Computed values

fcc Cu Σ9 (221)[1-10] symmetrical tilt grain boundary with Mg impurity, solute replacing Cu at 0.5 Å from the GB plane, coverage of 1 atom per 0.77 nm²
functional: r2SCAN meta-GGA
remark: this method missed its lab check
energy change on moving the solute from a substitutional site in bulk Cu to the segregation site: 0.06 eV

chlorine at the coincidence-lattice interface of copper (111) with the nitrogen-terminated (111) face of TiN, substitution at the most compressed Cu site, coverage one solute per 0.66 nm², 4 and 3 surface cells matched, relative rotation 30°, TiN strained -2.4% and -2.4%
functional: r2SCAN meta-GGA
remark: not checked against measurements; an idealized interface, with no sites tried inside the TiN
energy change on moving the solute from a substitutional site in bulk Cu to the segregation site: -0.32 eV